Simulation summary

With HSE06+D3(BJ)//r2SCAN+rVV10, we obtain for a lone Pd adatom on an octahedrally coordinated (1T) PtSe₂ monolayer (remark: the same calculation in r2SCAN+rVV10 missed its lab check on metal adatoms) an adsorption energy referenced to the isolated gas-phase atom (negative if bound) of -2.311 eV.
With r2SCAN+rVV10, we obtain for an isolated Pt adatom on Ir(111) under 3% biaxial compressive strain (remark: this method missed its lab check on metal adatoms) an adsorption energy referenced to the isolated gas-phase atom (negative if bound) of -5.072 eV.
Calculations on B_1 on Mo(100) with r2SCAN+rVV10 (remark: not checked against measurements; the slab's magnetism may be an artefact) yield an adsorption energy referenced to the isolated gas-phase atom (negative if bound) of -7.640 eV.
Calculations on an isolated Al adatom on Cu(111) under 1.5% biaxial compressive strain with r2SCAN+rVV10 (remark: this method missed its lab check on metal adatoms) yield an adsorption energy referenced to the isolated gas-phase atom (negative if bound) of -3.281 eV.
With RPBE, we obtain for Zr_1 on Mg(0001) (remark: the same calculation in r2SCAN+rVV10 missed its lab check on metal adatoms) an adsorption energy referenced to the isolated gas-phase atom (negative if bound) of -2.538 eV.
Calculations on an individual Ag adatom on Pt(111) at +1.5% (tensile) in-plane biaxial strain with PBEsol (remark: the same calculation in r2SCAN+rVV10 missed its lab check on metal adatoms) yield an adsorption energy referenced to the isolated gas-phase atom (negative if bound) of -2.957 eV.
Calculations on Bi_1 on Rh(110) with r2SCAN+rVV10 (remark: this method missed its lab check on metal adatoms; the slab's magnetism may be an artefact) yield an adsorption energy referenced to the isolated gas-phase atom (negative if bound) of -4.879 eV.
With HSE06+D3(BJ)//r2SCAN+rVV10, we obtain for a lone Au adatom on an octahedrally coordinated (1T) HfS₂ monolayer (remark: the same calculation in r2SCAN+rVV10 missed its lab check on metal adatoms; the program warned about an electronic state; may depend on the cell and k-mesh) an adsorption energy referenced to the isolated gas-phase atom (negative if bound) of -1.042 eV.
Calculations on an individual B atom on an uncovered GaN(101̄0) substrate with rev-vdW-DF2 (remark: not checked against measurements; the adatom is metastable, as it's lower once it enters or rearranges the surface) yield an adsorption energy referenced to the isolated gas-phase atom (negative if bound) of -4.862 eV.
Calculations on an isolated Ag adatom on Co(0001) under 1.5% biaxial compressive strain with RPBE (remark: the same calculation in r2SCAN+rVV10 missed its lab check on metal adatoms) yield an adsorption energy referenced to the isolated gas-phase atom (negative if bound) of -1.944 eV.
Calculations on a single Zn adatom on 4H-SiC(0001), with one H on each top Si atom with PBEsol (remark: the same calculation in r2SCAN+rVV10 missed its lab check on metal adatoms) yield an adsorption energy referenced to the isolated gas-phase atom (negative if bound) of -0.050 eV.
Calculations on a single Ti adatom on monolayer h-BN under 3% of biaxial tension with rev-vdW-DF2 (remark: the same calculation in r2SCAN+rVV10 missed its lab check on metal adatoms; a closer site of lower spin may have been missed) yield an adsorption energy referenced to the isolated gas-phase atom (negative if bound) of -1.084 eV.
Calculations on a single Co adatom on Al(111) with Zr in a quarter of its top layer with r2SCAN+rVV10 (remark: this method missed its lab check on metal adatoms; the adatom is metastable, as it's lower once it enters or rearranges the surface; functionals disagree on its spin; the added element's arrangement is assumed) yield an adsorption energy referenced to the isolated gas-phase atom (negative if bound) of -3.250 eV.
Calculations on a lone W adatom on an Ag-doped W(110) surface (1/4 of top-layer sites substituted) with PBEsol (remark: the same calculation in r2SCAN+rVV10 missed its lab check on metal adatoms; the added element's arrangement is assumed) yield an adsorption energy referenced to the isolated gas-phase atom (negative if bound) of -7.730 eV.
With r2SCAN+rVV10, we obtain for a single yttrium adatom on the (111) surface of TiN with a full monolayer of oxygen where the next nitrogen layer would be (remark: this method missed its lab check on metal adatoms; an idealized termination) an adsorption energy referenced to the isolated gas-phase atom (negative if bound) of -6.310 eV.
With r2SCAN+rVV10, we obtain for one Si adatom on a diamond(111) surface whose top C atoms each carry one H (remark: not checked against measurements) an adsorption energy referenced to the isolated gas-phase atom (negative if bound) of -0.535 eV.
With r2SCAN+rVV10, we obtain for an isolated Hf adatom on Cl-terminated Si(100)-(2×1) (one Cl per dimer atom) (remark: this method missed its lab check on metal adatoms; the adatom is only metastable, as it can enter the surface; the adatom is metastable, as it's lower once it enters or rearranges the surface; it lies within the top layers, so is no ordinary adatom) an adsorption energy referenced to the isolated gas-phase atom (negative if bound) of -3.909 eV.
With RPBE, we obtain for an isolated Al adatom on Ru(0001) under 1.5% biaxial compressive strain (remark: the same calculation in r2SCAN+rVV10 missed its lab check on metal adatoms) an adsorption energy referenced to the isolated gas-phase atom (negative if bound) of -3.622 eV.
With RPBE, we obtain for Hf_1 on Re(0001) (remark: the same calculation in r2SCAN+rVV10 missed its lab check on metal adatoms) an adsorption energy referenced to the isolated gas-phase atom (negative if bound) of -5.960 eV.
Calculations on an isolated In adatom on clean, distorted cubic TaN(100) with r2SCAN+rVV10 (remark: this method missed its lab check on metal adatoms; the slab's magnetism may be an artefact; a soft, vacancy-free slab, unlike the real crystal) yield an adsorption energy referenced to the isolated gas-phase atom (negative if bound) of -2.467 eV.
Calculations on a single Na adatom on monolayer MoSe₂ with r2SCAN+rVV10 (remark: this method missed its lab check on metal adatoms; may depend on the cell and k-mesh) yield an adsorption energy referenced to the isolated gas-phase atom (negative if bound) of -1.126 eV.
Calculations on a single Cu adatom on Nb(100) with r2SCAN+rVV10 (remark: this method missed its lab check on metal adatoms) yield an adsorption energy referenced to the isolated gas-phase atom (negative if bound) of -3.906 eV.
With RPBE, we obtain for Pd_1 on Ag(100) (remark: the same calculation in r2SCAN+rVV10 missed its lab check on metal adatoms) an adsorption energy referenced to the isolated gas-phase atom (negative if bound) of -2.407 eV.